First-principles data

| Formula | Space group | Theory | Result |
|---|---|---|---|
| Li2AgSn | F-43m | r²SCAN | 4d orbital population per Ag atom (occupied states) 9.8; occupied Ag 4d band centre relative to E$_F$ -5.09 eV; 5s orbital population per Sn atom (occupied states) 1.6; occupied Sn 5s band centre relative to E$_F$ -7.47 eV; 5p orbital population per Sn atom (occupied states) 3.7; occupied Sn 5p band centre relative to E$_F$ -2.21 eV |
| orthorhombic Pt$_4$Sr$_5$ | Pnma | r²SCAN | 5d orbital population per Pt atom (occupied states) 9.5; occupied Pt 5d band centre relative to E$_F$ -2.57 eV |